First-principles data

DFT (r2SCAN) predicts that a neutral Nb antisite on the W site in LiNbWO₆ (lithium niobium tungsten oxide) (P4̄2₁m) (supercell size: 36 atoms) has a mean outward shift of the defect site's first shell of neighbours of 0.065 Å and a largest shift of a host atom of 0.104 Å.

DFT (r2SCAN) gives a neutral vacant Co site in Sc-Hf-Co compound ScHfCo₄ (F4̄3m) (supercell size: 24 atoms) a mean outward shift of the defect site's first shell of neighbours of -0.049 Å and a largest shift of a host atom of 0.058 Å.